DFT results

[HSE06 hybrid DFT] PbGe5 (Imm2): DOS within ~0.2 eV of E_F = 0.020 states/eV per atom, Hill shear modulus = 42.43 GPa, E_Hill = 102.8 GPa, Poisson's ratio from the Hill-averaged bulk and shear moduli = 0.212, polycrystalline longitudinal sound velocity = 4.335 km/s, transverse acoustic velocity v_T in polycrystalline form = 2.621 km/s
[r2SCAN meta-GGA] Sr2IrRuFe2Si4 (C222): DOS within ~0.2 eV of E_F = 0.443 states/eV per atom, electron spin polarization in an energy window around E_F = -27.12 %, largest on-site spin moment = 1.787 Bohr magnetons
[vdW-DF-cx] BaPdZn2Al (Imm2), at 2 GPa: DOS within ~0.2 eV of E_F = 0.508 states/eV per atom
[HSE06 hybrid DFT] TiPdSi2 (Pmn21): DOS within ~0.2 eV of E_F = 0.304 states/eV per atom
[MS-B86bl] MgPt4PdSb (P4/mmm): DOS within ~0.2 eV of E_F = 0.381 states/eV per atom
[r2SCAN meta-GGA] Y2CrN (R-3m), +1.5% biaxial strain in the (0001) plane: DOS within ~0.2 eV of E_F = 0.491 states/eV per atom, avg. Fermi velocity v_F = 3.299 10⁵ m/s, electron spin polarization in an energy window around E_F = 12.32 %, largest on-site spin moment = 4.162 Bohr magnetons, total energy per atom referenced to zero strain = 5.241 meV/atom, mean in-plane stress (negative in compression) = 2.637 GPa
[WC] CaRuPdIn (F-43m): DOS within ~0.2 eV of E_F = 0.658 states/eV per atom, avg. Fermi velocity v_F = 3.946 10⁵ m/s
[LAK] AgCuSb (F-43m), -4.5% biaxial strain in the (001) plane, other dimensions held: DOS within ~0.2 eV of E_F = 0.335 states/eV per atom, avg. Fermi velocity v_F = 9.893 10⁵ m/s, total energy per atom referenced to zero strain = 47.05 meV/atom, mean in-plane stress (negative in compression) = -8.856 GPa
[r2SCAN+SOC] ZrNbTa2Ge2 (P4mm): DOS within ~0.2 eV of E_F = 0.408 states/eV per atom
[DFT (PBEsol)] Ga3AlAsN3 (Pm): DOS within ~0.2 eV of E_F = 0.092 states/eV per atom
[SCAN] VGeSb (I4mm), on the lattice of VGeAs: DOS within ~0.2 eV of E_F = 0.292 states/eV per atom, avg. Fermi velocity v_F = 3.294 10⁵ m/s
[DFT (PBEsol)] Mg3Y3CuSi2 (P-62m): DOS within ~0.2 eV of E_F = 0.300 states/eV per atom, Hill shear modulus = 53.64 GPa, E_Hill = 129.8 GPa, elastic stiffness coefficient c11 = 136.2 GPa, elastic stiffness coefficient c12 = 29.36 GPa, elastic stiffness coefficient c13 = 56.92 GPa
[DFT-LDA] NbC (P-6m2): DOS within ~0.2 eV of E_F = 0.788 states/eV per atom, avg. Fermi velocity v_F = 3.777 10⁵ m/s
[HSE06 hybrid DFT] OsPdP (F-43m): DOS within ~0.2 eV of E_F = 0.288 states/eV per atom, avg. Fermi velocity v_F = 10.26 10⁵ m/s, Hill shear modulus = 110.2 GPa, E_Hill = 290.2 GPa, elastic stiffness coefficient c11 = 532.7 GPa, elastic stiffness coefficient c12 = 129.9 GPa
[DFT (PBEsol)] TaAg2Ga3 (P4mm), on the lattice of TaAg2Al3 (remark: doubtful): DOS within ~0.2 eV of E_F = 0.446 states/eV per atom
[r2SCAN meta-GGA] TaRhCoZn (I-4m2), at 20 GPa: DOS within ~0.2 eV of E_F = 0.317 states/eV per atom, avg. Fermi velocity v_F = 5.853 10⁵ m/s
[r2SCAN meta-GGA] HfPtCuZn (F-43m), on the lattice of TaPtCuZn: DOS within ~0.2 eV of E_F = 0.495 states/eV per atom, avg. Fermi velocity v_F = 5.181 10⁵ m/s, directionally averaged bare plasma frequency = 5.090 eV, direction-averaged ρλ = 10.64 10⁻¹⁶ Ω m²
[HSE06 hybrid DFT] antiperovskite Ca3AuN: DOS within ~0.2 eV of E_F = 0.439 states/eV per atom
[DFT-LDA] ZnRh2In (Fm-3m): DOS within ~0.2 eV of E_F = 0.310 states/eV per atom, avg. Fermi velocity v_F = 6.873 10⁵ m/s
[DFT (PBEsol)] SrCo2Ge2 (I4/mmm): DOS within ~0.2 eV of E_F = 0.474 states/eV per atom
[DFT (PBEsol)] AuSn (Fddd): DOS within ~0.2 eV of E_F = 0.481 states/eV per atom, relative total energy (P63/mmc phase taken as zero) = 40.96 meV/atom
[r2SCAN+rVV10] Sr3PdAs4 (Immm), +2.4% biaxial strain in the (001) plane: DOS within ~0.2 eV of E_F = 0.219 states/eV per atom, total energy per atom referenced to zero strain = 9.065 meV/atom, mean in-plane stress (negative in compression) = 2.196 GPa
[HISS] YAg2Si2 (I4/mmm): DOS within ~0.2 eV of E_F = 0.163 states/eV per atom, Hill shear modulus = 60.34 GPa, E_Hill = 151.8 GPa, elastic stiffness coefficient c11 = 166.8 GPa, elastic stiffness coefficient c12 = 71.60 GPa, elastic stiffness coefficient c13 = 70.83 GPa
[LDA+SOC] MnRh2Ga (Fm-3m), +1.5% uniaxial strain along [001], other dimensions held: DOS within ~0.2 eV of E_F = 0.636 states/eV per atom, largest on-site spin moment = 3.308 Bohr magnetons, maximum absolute m_orb over all atomic sites = 0.038 Bohr magnetons
[r2SCAN+rVV10] SnGe4C (I-4m2), at 3 GPa: DOS within ~0.2 eV of E_F = 0.166 states/eV per atom
[DFT (PBEsol)] HfGeS (P4/nmm): DOS within ~0.2 eV of E_F = 0.174 states/eV per atom, directionally averaged bare plasma frequency = 3.461 eV, in-plane Drude plasma frequency = 4.119 eV, ħω_p,c = 1.414 eV, direction-averaged ρλ = 30.09 10⁻¹⁶ Ω m², product of resistivity and electron mean free path in the ab plane = 22.18 10⁻¹⁶ Ω m²
[DFT (PBEsol)] MnGa (P213): DOS within ~0.2 eV of E_F = 0.883 states/eV per atom, electron spin polarization in an energy window around E_F = -24.77 %, largest on-site spin moment = 2.090 Bohr magnetons
[r2SCAN+rVV10] PtNiSe4 (P2/m): DOS within ~0.2 eV of E_F = 0.397 states/eV per atom
[MS-PBEl] Ti2In (Cmcm): DOS within ~0.2 eV of E_F = 0.883 states/eV per atom
[HSE06 hybrid DFT] AgZrRuRh (F-43m): DOS within ~0.2 eV of E_F = 0.802 states/eV per atom, avg. Fermi velocity v_F = 4.011 10⁵ m/s, Hill shear modulus = 53.21 GPa, E_Hill = 145.3 GPa, elastic stiffness coefficient c11 = 218.3 GPa, elastic stiffness coefficient c12 = 160.4 GPa
[optB88-vdW] Sr2Mg2SiGe (P4mm), -2.25% uniaxial strain along [110], other dimensions held: DOS within ~0.2 eV of E_F = 0.109 states/eV per atom, total energy per atom referenced to zero strain = 3.885 meV/atom, uniaxial stress (tension positive) = -2.110 GPa
[DFT-LDA] Y4Al2O (I4/mmm), on the lattice of Y4In2O (remark: doubtful: the average over energy may be far from the value at the Fermi level itself, and can even change the other way): DOS within ~0.2 eV of E_F = 0.620 states/eV per atom